Computed values

Q: What does rVV10 give for a sheet of Sb6S4Te5 (Cm) (1 layer)?
A: The cleavage energy is 0.40 J m⁻².

Task: estimate the PBEsol result for GdCo2B2C (I4/mmm).
Answer: near-Fermi-level density of states (DOS, window half-width ≈ 0.2 eV) 0.733 states/eV per atom, spin polarization around the Fermi energy 15.33 % and maximum local spin moment 6.754 Bohr magnetons

Q: What does HSE06 give for MgCd2ZnS4 (R3m, No. 160)?
A: The theoretical smallest valence-to-conduction band gap at the same k-point is 2.557 eV.

Q: What does HSE06 give for a Sc2N(11-20) slab (P63mc, No. 186) (t_film = 9.6 Å)?
A: The near-Fermi-level density of states (DOS, window half-width ≈ 0.2 eV) is 0.675 states/eV per atom.

Q: What does r2SCAN give for Ba4Ag8SnBiAs6 (I-42m, No. 121)?
A: The mean atomic volume is 24.5 Å^3/atom.

Task: estimate the PBEsol result for neutral Zn on the Cd site in CdZn2SSe2 (I-4m2, No. 119) (30-atom supercell, referenced to the pure elements).
Answer: E_form -0.23 eV

Q: What does HSE06 give for Zn2Cr3AlSe8 (R-3m, No. 166)?
A: The maximum local spin moment is 3.136 Bohr magnetons.

Task: estimate the r2SCAN result for a neutral missing Ti atom in MgTi2C (P63/mmc, No. 194) (32-atom supercell, referenced to the pure elements).
Answer: E_form 4.26 eV

Q: What does PBEsol give for a (001) film of La3Pt3P2 (about 8 Å thick (on the ordered crystal's own axes), with Au for the outermost Pt)?
A: The near-Fermi-level density of states (DOS, window half-width ≈ 0.2 eV) is 0.607 states/eV per atom.

Task: estimate the HSE12 result for a HgSnS(11-20) slab (P3m1, No. 156) (t_film = 3.9 Å).
Answer: theoretical smallest valence-to-conduction band gap at the same k-point 2.103 eV

Q: What does SOGGA11 give for Ta2NbW9 (Immm, No. 71)?
A: The mean atomic volume is 16.6 Å^3/atom.

Q: What does PET-OMat-S (machine-learned potential) give for Ag2SnTe3 (Cmc21, No. 36)?
A: The Voigt–Reuss–Hill shear modulus is 10.80 GPa, the VRH-averaged elastic modulus E is 29.48 GPa, the isotropic Poisson ratio (VRH) is 0.364, the isotropic aggregate V_P is 2.967 km/s, the polycrystalline transverse sound velocity is 1.371 km/s and the Debye temperature Θ_D from the average sound velocity is 141.2 K.

Q: What does PBEsol give for substitutional Sn on the Al site (site 1 of 2) in Sc3In2Al3N8 (P2/m, No. 10) (1 in every 6 substituted)?
A: The substitution energy E_sub is 4.15 eV.

Q: What does LDA give for a neutral H interstitial defect in AgGa7 (Fm-3m, No. 225) (Ag-rich case, periodic cell with 32 atoms) (remark: doubtful: it includes the strain energy of another functional's geometry)?
A: The E_form is 0.49 eV.

Q: What does r2SCAN give for the (11-20) surface of PtAu3 (P-6m2) (4.2 Å film)?
A: The surface energy is 1.35 J m⁻².

Q: What does r2SCAN give for a neutral missing Zn atom (site 2 of 2) in Mg3HgZn2Te6 (P3m1, No. 156) (simulation box of 36 atoms) (remark: doubtful: the moment doesn't fit the electron count, so bands are partly filled on this k-mesh)?
A: The net spin magnetic moment per cell is 1.556 Bohr magnetons and the maximum local spin moment is 0.280 Bohr magnetons.

Task: estimate the PBEsol result for Ti6Ni3AgAl2 (I4mm, No. 107).
Answer: bulk modulus K 131 GPa

Task: estimate the r2SCAN result for a HfVO4(0 1 0) slab (P21/c, No. 14) (t_film = 7.7 Å).
Answer: mean nearest-neighbor separation 1.864 Å, separation of the film's two opposite outermost atomic planes 7.558 Å and closest atom–atom distance 1.699 Å

Q: What does HSE06 give for MnPd4Cu4 (I4/mmm, No. 139) (remark: doubtful: it includes the strain energy of another functional's geometry)?
A: The formation energy is -0.27 eV atom⁻¹.

Q: What does MACE-MPA-0 (machine-learned potential) give for a β-zinc molybdate(0 0 1) slab (t_film = 7.3 Å)?
A: The surface energy is 0.68 J m⁻².

Task: estimate the PBEsol result for substitutional C on the B site in Ta2FeB2 (P4/mbm, No. 127) (1 in every 12 substituted).
Answer: substitution energy E_sub 1.09 eV

Q: What does PBEsol give for a neutral Ni interstitial in Ra2IrNiO6 (Fm-3m) (30-atom cell) (remark: doubtful: the moment doesn't fit the electron count, so bands are partly filled on this k-mesh)?
A: The near-Fermi-level density of states (DOS, window half-width ≈ 0.4 eV) is 0.508 states/eV per atom, the spin polarization around the Fermi energy is -27.89 %, the net spin magnetic moment per cell is 12.89 Bohr magnetons and the maximum local spin moment is 1.604 Bohr magnetons.

Task: estimate the r2SCAN result for a CoCuSn4(11-20) slab (R-3m, No. 166) (t_film = 4.4 Å).
Answer: surface energy 0.76 J m⁻²

Task: estimate the HSE06 result for a Sc3AgIn2(10-10) slab (P-3m1, No. 164) (t_film = 12.8 Å) (remark: doubtful: it includes the strain energy of another functional's geometry).
Answer: surface energy 1.21 J m⁻²

Q: What does PET-OMAD-S (machine-learned potential) give for Zr3CAs (Cmcm, No. 63)?
A: The bulk modulus K is 143 GPa.

Q: What does PBEsol give for Mn6Fe3Co2Ge (Cmmm, No. 65)?
A: The formation energy is 0.02 eV atom⁻¹.

Q: What does HSE12 give for a Mn2Ag2AsS6(1 1 0) slab (C2/m, No. 12) (t_film = 15.2 Å) (remark: not the ground state)?
A: The theoretical band gap is 0.00 eV.

Q: What does MACE-MPA-0 (machine-learned potential) give for TaCuZn2 (P4/mmm, No. 123)?
A: The Voigt–Reuss–Hill shear modulus is 59.29 GPa, the VRH-averaged elastic modulus E is 156.0 GPa, the elastic tensor component C11 is 226.8 GPa, the elastic tensor component C12 is 117.0 GPa, the elastic tensor component C13 is 120.1 GPa and the elastic tensor component C33 is 143.8 GPa.

Task: estimate the r²SCAN+D3(BJ)-ATM result for a Mg4Zn3(0001) slab (P63/m, No. 176) (t_film = 6.9 Å).
Answer: near-Fermi-level density of states (DOS, window half-width ≈ 0.2 eV) 0.331 states/eV per atom

Task: estimate the PBEsol result for IrRh8 (I4/mmm, No. 139).
Answer: bulk modulus K 306 GPa

Q: What does HSE06 give for the (11-20) surface of B4PAs2Sb (R3m) (6.8 Å film)?
A: The theoretical band gap is 1.08 eV.

Q: What does HSE06 give for substitutional Ni on the Co site in HfCo4Ag (F-43m, No. 216) (1 in every 16 substituted)?
A: The near-Fermi-level density of states (DOS, window half-width ≈ 0.4 eV) is 0.363 states/eV per atom, the spin polarization around the Fermi energy is 0.43 %, the net spin magnetic moment per cell is 26.86 Bohr magnetons and the maximum local spin moment is 2.087 Bohr magnetons.